r2SCAN meta-GGA predicts that H interstitial near the Si(111) interface with Si3N4 (3.1 Å into the amorphous Si3N4 from interface 2, bonded to 2 Si at charge +1, bonded to 1 Si at charge -1, Fermi level at the VBM of Si, against H2 molecules) (remark: one site in one model; its depth differs with its charge; not checked against measurements) has a defect formation energy in charge state -1 of -0.08 eV. r2SCAN meta-GGA predicts that substitutional hafnium (Hf_Al) near the interface in an amorphous HfO2-on-Al2O3 stack, both layers amorphous (0.4 Å into the amorphous Al2O3 from interface 1, at a site bonded to 5 O, Fermi level at the VBM of amorphous HfO2, against hcp Hf and fcc Al) (remark: one site in one model; not converged with the cell's size; not checked against measurements) has a defect formation energy in charge state +1 of -2.56 eV, a defect formation energy in charge state 0 of 1.08 eV and a defect formation energy in charge state -1 of 4.83 eV. HSE06 hybrid DFT predicts that interstitial H near the interface of GeO2 on Ge(110) (7.7 Å into the Ge from interface 1, bonded to 2 Ge at charge +1, bonded to 1 Ge at charge -1, Fermi level at the VBM of Ge, against H2 molecules) (remark: one site in one model; not checked against measurements) has a defect formation energy in charge state +1 of 1.26 eV and a defect formation energy in charge state 0 of 1.93 eV. r2SCAN meta-GGA predicts that a Si vacancy near the interface of HfO2/SiO2 on Si0.75Ge0.25(001) strained to Si (3.1 Å into the Si0.75Ge0.25 from interface 4, the lower (001) face of Si0.75Ge0.25 against SiO2, at a site bonded to 2 Ge + 2 Si, Fermi level at the VBM of Si0.75Ge0.25, against Si) (remark: one site in one model; not converged with the cell's size; not checked against measurements) has a defect formation energy in charge state -1 of 3.57 eV and a defect formation energy in charge state -2 of 4.04 eV. rev-vdW-DF2 predicts that Ru(cyclo[CCHCHCHCHCH])(chd) adsorbed on Al/Ru-terminated RuAl(110) (chd: 1,3-cyclohexadiene) (remark: this method missed its lab check; an adsorbate's ring lies on the surface, and has nearly left its metal) has a formation energy, ΔE_form, using solid Ru, CH4 gas and H2 gas as references of 10.84 eV. RPBE//rev-vdW-DF2 predicts that atomic H adsorbed on Si-terminated CoSi2(111) precovered with 2.7 (Cp) per nm² (1.49 nm² cell) (remark: the same calculation in rev-vdW-DF2 missed its lab check on clean surfaces; the search may have missed a lower arrangement of the layer) has an E_form (ref. H2(g)) of -0.24 eV. optB88-vdW//rev-vdW-DF2 gives CH3CC adsorbed on the Hf/N-terminated HfN(100) surface (remark: the same calculation in rev-vdW-DF2 missed its lab check) an energy of formation from CH4(g) and H2(g) of 3.35 eV. rev-vdW-DF2 gives cyclo[CH2CH2CH2CH2CH]* on Si/Ti-terminated C54-type TiSi2 (131) (cell axes a < b < c) (remark: this method missed its lab check) an energy of formation from CH4(g) and H2(g) of 3.03 eV. HSE06 hybrid DFT predicts that O interstitial in an amorphous Ga-Zn mixed oxide (Ga:Zn = 2:1 by moles of metal) (at a site where it rests at charge 0 as a peroxide ion, with O bonded to Ga at 1.96 Å, Zn at 2.02 Å, and O bonded to Zn at 1.98 Å, Ga at 1.98 Å, Fermi level at the conduction band minimum, against ½O2) (remark: a learned potential made the glass; not checked against measurements, and a related check on crystals missed; one site in one model) has a formation energy in charge state 0 of 1.15 eV. RPBE//rev-vdW-DF2 gives SiH2 adsorbed on Ru/Si-terminated CsCl-type RuSi(110) precovered with 8.2 Si per nm² (0.97 nm² cell) (remark: the same calculation in rev-vdW-DF2 missed its lab check on clean surfaces) an energy of formation from SiH4(g) and H2(g) of -0.60 eV and a change in adsorbate binding energy from the clean surface (positive = weakened, negative = strengthened) of -0.20 eV. HISS gives Al2O3/Al0.25Ga0.75N(0001) interface with a nearby nitrogen vacancy (3.5 Å into the Al0.25Ga0.75N from interface 2, the N face, (000-1), of Al0.25Ga0.75N against Al2O3, at a site bonded to 4 Ga, Fermi level at the VBM of Al0.25Ga0.75N, against N2 molecules) (remark: one site in one model; not checked against measurements) a defect formation energy in charge state +2 of -0.86 eV, a defect formation energy in charge state +1 of 0.55 eV, a defect formation energy in charge state 0 of 4.47 eV and a defect formation energy in charge state -1 of 8.30 eV. r2SCAN+rVV10//rev-vdW-DF2 gives adsorbed SiF on the Si-terminated (10-12) surface of NbSi2 at a preadsorbed Si coverage of 13.7 atoms nm⁻² (1.53 nm² cell) (remark: the same calculation in rev-vdW-DF2 missed its lab check on clean surfaces; the surface itself rearranges; the layer has a lower arrangement that the search missed) a formation energy taking HF(g), SiH4(g) and H2(g) as reference states of -1.56 eV and a change in adsorbate binding energy from the clean surface (positive = weakened, negative = strengthened) of 0.37 eV. RPBE//rev-vdW-DF2 predicts that BOC(CF3)(CHC(CF3)(O)) adsorbed on Rh(100) (remark: the same calculation in rev-vdW-DF2 missed its lab check) has an E_f vs. BH3(g), H2O(g), CH4(g), HF(g) and H2(g) of 9.17 eV. r2SCAN meta-GGA predicts that a-InGaZnO4 with interstitial O (at a site where it rests at charge 0 as a peroxide ion, with O bonded to Ga at 1.94 Å, Ga at 2.32 Å, and O bonded to Ga at 1.89 Å, Zn at 2.27 Å, Zn at 2.36 Å, Fermi level at the conduction band minimum, against ½O2) (remark: a learned potential made the glass; not checked against measurements, and a related check on crystals missed; a single hole may be bound too weakly; one site in one model) has a formation energy in charge state -1 of 0.26 eV. HISS gives substitutional indium (In_Al) near the interface in an amorphous Al2O3-on-InGa3Zn2O8 stack, both layers amorphous (1.3 Å into the amorphous Al2O3 from interface 2, at a site bonded to 4 O, Fermi level at the VBM of amorphous InGa3Zn2O8, against tetragonal In and fcc Al) (remark: one site in one model; a hybrid's energy for a metal is a doubtful reference; not checked against measurements) a defect formation energy in charge state 0 of 4.86 eV. rev-vdW-DF2 gives cyclo-CCCHCHCHCH_ads at the Pt(111) surface (remark: this method missed its lab check) an energy of formation from CH4(g) and H2(g) of 6.17 eV. r2SCAN+rVV10//rev-vdW-DF2 predicts that cyclo-CH2CH2CH2CHCH2CH2CHCH_ads at the Ir(100) surface (remark: the same calculation in rev-vdW-DF2 missed its lab check) has an energy of formation from CH4(g) and H2(g) of 5.77 eV. r2SCAN meta-GGA predicts that a vacant oxygen site near the boundary between the Al2O3 overlayer and indium-terminated InP(001) (0.1 Å into the amorphous Al2O3 from interface 1, the upper cation-terminated (001) face of InP against Al2O3, at a site bonded to 1 Al + 2 In, Fermi level at the VBM of InP, against O2 molecules) (remark: one site in one model; includes a wider rearrangement of the stack; not converged with the cell's size; not checked against measurements) has a defect formation energy in charge state +1 of 4.55 eV. RPBE//rev-vdW-DF2 predicts that CH2OH adsorbed on the Ru(0001) surface precovered with 5.9 × 10^14 CO/cm² (1.02 nm² cell) (remark: the same calculation in rev-vdW-DF2 missed its lab check on clean surfaces) has a formation energy taking CH4(g), H2O(g) and H2(g) as reference states of 1.89 eV and a change in adsorbate binding energy from the clean surface (positive = weakened, negative = strengthened) of 0.19 eV. rev-vdW-DF2 predicts that SiH2I on Ni/Si-terminated NiSi(111) with 1.9 Me-amd nm⁻² preadsorbed (1.54 nm² cell, Me-amd: N,N'-dimethylacetamidinate) (remark: this method missed its lab check on clean surfaces; the layer rearranges into a higher form than its reference, and a lower one may exist; the search may have missed a lower arrangement of the layer) has a formation energy taking SiH4(g), HI(g) and H2(g) as reference states of -1.86 eV. HSE06 hybrid DFT predicts that substitutional nitrogen (N_O) near the interface in an amorphous HfO2-on-InGa3Zn2O8 stack, both layers amorphous (2.3 Å into the amorphous InGa3Zn2O8 from interface 1, at a site bonded to 2 Ga + 1 In, Fermi level at the VBM of amorphous InGa3Zn2O8, against N2 molecules and O2 molecules) (remark: one site in one model; includes a wider rearrangement of the stack; not converged with the cell's size; its depth differs with its charge; not checked against measurements) has a defect formation energy in charge state +5 of -5.95 eV and a defect formation energy in charge state +4 of -4.95 eV. rev-vdW-DF2 gives cyclo[CH2CH2CH2CHCHCH](ads) on Si-terminated MoSi2(10-11) (hexagonal phase) (remark: this method missed its lab check) an energy of formation from CH4(g) and H2(g) of 4.80 eV. HISS predicts that the F dopant at the O site of amorphous In-Ga-O with cation ratio In:Ga = 3:1 (at an O site originally bonded to Ga at 1.85 Å, In at 2.17 Å, In at 2.31 Å, In at 2.32 Å, Fermi level at the conduction band minimum, against ½F2 and ½O2) (remark: a learned potential made the glass; not checked against measurements; one site in one model) has a formation energy in charge state +1 of -0.39 eV. HISS predicts that an O vacancy near the interface of amorphous Al2O3 on monolayer WSe2 (1.7 Å into the amorphous Al2O3 from interface 1, at a site bonded to 3 Al, Fermi level at the VBM of monolayer WSe2, against O2 molecules) (remark: one site in one model; not converged with the cell's size; a lower structure may be missing; not checked against measurements) has a defect formation energy in charge state +2 of 5.12 eV.